Simulation summary

Calculations on a Zn atom (bonded to 4 O and 1 H; to 5 O without the defect; 1.75 Å from the defect) at an O vacancy holding one H (charge -1; as H on metal; the missing O was bonded to 1 In, 1 Ga and 1 Zn; nearest metals In at 1.5 Å, Ga at 1.6 Å, Ga at 2.6 Å, Ga at 3.5 Å and Ga at 3.6 Å) in amorphous InGaZnO4 with LAK on r2SCAN geometries (remark: such values missed their lab check; a learned potential made the glass; the structure isn't a minimum in HSE06; metals trap two of the electrons, and in HSE06 such forms are almost never as stable as charge +1) yield a ⁶⁷Zn quadrupolar coupling constant C_Q of 7.4 MHz.